Simulation summary

## one Ru adatom on 0.25 ML C/Pt(111)
r²SCAN+rVV10 results
remark: the added element's arrangement is assumed
shortest adatom–C bond length at the saddle point of the hop with the lowest activation energy: 1.83 Å
Δz from the clean surface's topmost atom, at the saddle point of the hop with the lowest activation energy: 1.18 Å
net Bader charge at the saddle point of the lowest-energy hopping path: 0.56 e
unsigned Hirshfeld spin moment of the adatom in the transition state for the easiest hop: 1.50 μ_B

## single Ag adatom on uncoated TaC(100)
r²SCAN+rVV10 results
shortest distance to an C atom at the most stable adsorption site: 2.83 Å
vertical distance above the outermost atom of the clean surface, at the minimum-energy site: 2.28 Å
Bader charge in the ground-state adsorption site: -0.22 e
size of the adatom's Hirshfeld spin moment at its lowest-energy binding site: 0.00 μ_B